Calculated properties

rhombohedral BSF [R3m], at the lattice parameters of BSeF by HSE06+D3(BJ) -> calculated band gap 4.96 eV
hexagonal Ta6Ge2P [P-62m] by DFT-PBEsol -> elastic constant C33 313.2 GPa, elastic constant C44 117.2 GPa, Poisson's ratio (Hill average) 0.321, longitudinal speed of sound in a polycrystal 4.853 km/s, transverse speed of sound in a polycrystal 2.491 km/s, elastic Debye temperature 329.1 K
GeSiO4 [Cmmm] by DFT-PBEsol (remark: without LO-TO splitting) -> highest zone-center phonon 879 cm⁻¹
hexagonal molybdenum mononitride (MoN) [P63/mmc], +1% strain applied along the [0001] axis by MACE-MPA-0 (machine-learned potential) -> lowest optical phonon at the zone centre (negative if imaginary) 102.3 cm⁻¹
monoclinic Zr4CN3 [P2/m] by N12 -> volume 11.9 Å³ per atom
monoclinic tin arsenide (SnAs) [C2/m] by rev-vdW-DF2 (remark: doubtful: it includes the strain energy of another functional's geometry) -> formation energy -0.05 eV per atom
cubic AgCaCoH6 [F-43m] by PET-OMat-S+D3(BJ) (machine-learned potential) -> lowest optical phonon at the zone centre (negative if imaginary) 90.73 cm⁻¹
CsCl-type zirconium cobalt by optB86b-vdW (remark: not the ground state) -> magnetic moment 0.22 μB per atom
TiIrAg2 [P4/mmm] by DFT-r2SCAN -> magnetic moment 0.20 μB per atom
hexagonal yttrium disilicide, +1.6% strain applied along the [0001] axis by MN12-SX -> calculated band gap 0.00 eV; vs experimental value: unstrained YSi2 (phase not stated): band gap = 0 eV (metallic, no gap)
monoclinic TaTiMo10 [C2/m] by r2SCAN+SOC -> formation energy -0.11 eV per atom
tetragonal W2Nb2GeSi7 [P4mm] by BEEF-vdW -> volume 14.4 Å³ per atom